Computed values

Within r2SCAN+rVV10, a bilayer of MoSiGeN4 (N-Ge-N-Mo-N-Si-N from the bottom) on WSi2N4 midway between AbBcBbA BcCaCcB and AbBcBbA CaAbAaC stacking (site letters run upward, cations lowercase and anions uppercase, layers constrained to equal in-plane lattice constants) (remark: not checked against measurements) is found to have an energy vs. the AbBcBbA BcCaCcB stacking of 15.92 meV per unit cell, an interlayer gap Δz between the interfacial atomic planes of 3.013 Å and an electrostatic potential difference (vacuum above minus vacuum below) of 580.2 mV. Within LDA, a bilayer of MoSiGeN4 (N-Ge-N-Mo-N-Si-N from the bottom) on MoSiGeN4 (N-Si-N-Mo-N-Ge-N from the bottom) midway between AbBcBbA BcCaCcB and AbBcBbA CaAbAaC stacking (registry given bottom first, anions in caps) (remark: not checked against measurements) is found to have an energy vs. the AbBcBbA BcCaCcB stacking of 11.60 meV per unit cell and an interlayer gap Δz between the interfacial atomic planes of 2.974 Å.